KNa2NpO4 (Fmmm)
functional: r²SCAN+U
magnetic moment: 0.00 μB/atom

Eu5Si3 (I4/mcm)
functional: DFT-r2SCAN
magnetic moment: 4.40 μB/atom

MnFe5(PO4)6 (P1)
functional: r²SCAN+U
magnetic moment: 0.03 μB/atom

MgHfZr4 (P21/m)
functional: DFT-r2SCAN
magnetic moment: 0.00 μB/atom

Ba2ZnNbO6 (Fm-3m)
functional: DFT-r2SCAN
magnetic moment: 0.10 μB/atom

NpPo (R-3m)
functional: r²SCAN+rVV10
magnetic moment: 0.00 μB/atom

Ti3Pd4In2 (C2/m)
functional: DFT-r2SCAN
magnetic moment: 0.00 μB/atom

LiTi8O16 (P1)
functional: r²SCAN+U
magnetic moment: 0.04 μB/atom

Pu2BrCl5 (Pm)
functional: r²SCAN+rVV10
magnetic moment: 0.00 μB/atom

Sc3ZnGa (Cmcm)
functional: DFT-r2SCAN
magnetic moment: 0.35 μB/atom

Yb3ScO6 (R-3)
functional: DFT-r2SCAN
magnetic moment: 0.30 μB/atom

SrCuAs2O7 (P21/c)
functional: r²SCAN+U
magnetic moment: 0.00 μB/atom

BaAmO3 (C2/c)
functional: DFT-r2SCAN
magnetic moment: 0.00 μB/atom

Mg14NiFeO16 (Pmmm)
functional: r²SCAN+U
magnetic moment: 0.00 μB/atom

Li2NpZrO6 (R3)
functional: DFT-r2SCAN
magnetic moment: 0.00 μB/atom

Ti4PtBi2 (I4/mcm)
functional: DFT-r2SCAN
magnetic moment: 0.57 μB/atom

BaReO4 (I41/a)
functional: DFT-r2SCAN
magnetic moment: 0.00 μB/atom

SrNi2Ir (R3m)
functional: DFT-r2SCAN
magnetic moment: 0.21 μB/atom

Fe4CuAl5 (P4/mmm)
functional: DFT-r2SCAN
magnetic moment: 0.00 μB/atom

Y4IrCl5 (C2/m)
functional: r²SCAN+rVV10
magnetic moment: 0.08 μB/atom

TaCr (P63/mmc)
functional: DFT-r2SCAN
magnetic moment: 0.00 μB/atom

K3PuO4 (Cmmm)
functional: r²SCAN+U
magnetic moment: 0.00 μB/atom

K2RuCl2F4 (C2/m)
functional: DFT-r2SCAN
magnetic moment: 0.00 μB/atom

Y2NpO6 (Immm)
functional: r²SCAN+U
magnetic moment: 0.00 μB/atom